First-principles data

clean platinum (111) versus OH-terminated amorphous SiO2 (4.1 OH/nm²), initial uptake of tricarbonyl(trimethylenemethane)ruthenium after the inhibitor (dimethylamino)trimethylsilane (100 Pa; a layer with a one-molecule gap in each cell wherever it stays), precursor gas at 10 Pa by transition-state theory on r2SCAN+rVV10 (no better than guessing on published processes) (remark: this method missed its lab check on sticking probabilities; first steps on ideal surfaces, not a film's selectivity; one patch of a glass that a learned potential made; the limits are for a further step that takes 1 s or no time; the reference surface relaxed to a lower form; the slab has a lower form; this approach missed its lab check on selectivity; uptake on Pt(111) may be too high; uptake on SiO2 is rough) → lower limit of log10 of the uptake rate on Pt(111) over that on SiO2 (250 °C) 15.7, upper limit of log10 of the uptake rate on Pt(111) over that on SiO2 (250 °C) 17.4